{"compound": "a-HfO₂ with a surface OH coverage of 6.7 per nm²", "system": "reaction C3H9OSi* + H2O → C3H10OSi + OH* at a full inhibitor layer of chlorotrimethylsilane (bound by SiMe3Cl + H* → SiC3H9* + HCl; 2.5 per nm²), A = 1.19 nm² per cell", "method": "rev-vdW-DF2//r²SCAN+rVV10", "remark": "r2SCAN+rVV10 missed its lab check on layers' densities and losses; one patch of a glass that a learned potential made", "reaction barrier from the adsorbed state [eV]": 0.99, "E_TS relative to the separated reactants [eV]": 0.14, "reaction energy from the separated reactants to the adsorbed products [eV]": -0.17, "overall energy change of reaction from isolated reactants to isolated products [eV]": 0.45, "E_des of the gaseous product [eV]": 0.61}
{"compound": "Rh", "space_group": "Fm-3m", "system": "Re on Rh's site at the intrinsic stacking fault on (111)", "method": "DFT-r2SCAN", "net atomic charge of Re from Bader analysis, site nearest the fault plane [e]": 0.64, "nearest-neighbor distance of Re on the site nearest the fault plane [Å]": 2.655, "Bader charge of Re far from the fault [e]": 0.65, "Re nearest-neighbour distance far from the fault plane [Å]": 2.663, "relaxation volume Ω_rel in the bulk-like region distant from the fault [Å3]": 0.7}